First-principles data

With PBEsol, we obtain for tetragonal Ga₄GeSb₂Te (I4̄2m, tetragonal) an E_f of -0.14 eV per atom.
With r²SCAN, we obtain for Pb2CdS2Se (Cm) (remark: doubtful) a hole effective mass (harmonic mean over directions) of 0.528 m_0.
Calculations on monoclinic La₂AlNiO₆ (C2/m, monoclinic) with MS-PBEl (remark: doubtful: it includes the strain energy of another functional's geometry) yield a ΔE_mix vs. Imma LaNiO₃ and Imma LaAlO₃ of 24.21 meV/atom.
With optB88-vdW, we obtain for rhombohedral CdBi₄Sb₄Se (R3m, rhombohedral) (in the unit cell of CdIn₄Sb₄Se) an average DOS within approximately ±0.2 eV of the Fermi level of 0.525 states/eV per atom.
Calculations on RuCu8 (I4/mmm) with PET-OMat-S (machine-learned potential) yield a volume of 12.1 A^3/atom.
With PBEsol, we obtain for trigonal MnTaGaC (P3̄m1, trigonal) a calculated band gap of 0.00 eV.
With r²SCAN, we obtain for rhombohedral Mg₂CdHg₄Te₇ (R3m, rhombohedral) an E_f of -0.49 eV per atom.
With HSE06, we obtain for hexagonal YGa₂ (P6/mmm, hexagonal) an average DOS within approximately ±0.4 eV of the Fermi level of 0.317 states/eV per atom and a max. Γ phonon freq. (computed cell) of 281.1 cm⁻¹.
Calculations on Cs4Na4PoTe3 (I4mm) with revM11 yield a calculated band gap of 6.19 eV.
Calculations on Hf2PbGeO8 (Cmm2) with r²SCAN yield a conduction-band effective mass of 0.38 m_0.
Calculations on rhombohedral MgTi₂C (R3̄m, rhombohedral) with PET-OMAD-S (machine-learned potential) yield an isotropic shear modulus μ (Hill approximation) of 59.56 GPa, a modulus of elasticity (Hill average) of 146.8 GPa, an elastic constant C11 of 244.2 GPa, an elastic constant C12 of 44.19 GPa, an elastic constant C13 of 28.70 GPa and an elastic constant C33 of 153.5 GPa.
Calculations on β-PbO (Pbcm, orthorhombic) ((100) plane strained biaxially by +1%, remaining dimensions unchanged) with LDA yield an energy relative to the unstrained structure of 1.332 meV/atom and a mean in-plane stress σ_∥ (positive = tensile) of 1.139 GPa.